{"compound": "monoclinic HfO2", "space_group": "P21/c", "system": "F on O's site next to interstitial F, charge +1, spin 1/2, on the O site with 3 Hf at a mean 2.08 Å, about C1 symmetry, nucleus: O with 1 F at 2.13 Å, 3 Hf at 2.16 to 2.22 Å and 1 O at 2.22 Å, with the most spin", "method": "HSE06", "remark": "a lower, rearranged state exists", "net p spin on the atom (in its PAW sphere) [electrons]": 0.605}